{"formula": "AgV2O6", "sg": "P-1", "xc": "r2SCAN+U+rVV10", "V/N [Å3/atom]": 15}
{"formula": "KBe4P3", "sg": "P4/mmm", "xc": "r2SCAN meta-GGA", "mean specific surface energy of the Wulff polyhedron [J m⁻²]": 0.48, "flatness of the equilibrium crystal habit": 1.55, "elongation of the equilibrium morphology": 1, "Wadell sphericity of the Wulff polyhedron": 0.86, "5 nm particle formation energy [eV per atom]": -0.408}
{"formula": "PdPt3Pb4", "sg": "P21/m", "case": "(102) surface", "xc": "r2SCAN meta-GGA", "surface energy [J m⁻²]": 0.7}
{"formula": "ZrTaRu2(211) surface", "sg": "P4/mmm", "xc": "r2SCAN meta-GGA", "work function Φ [eV]": 3.9}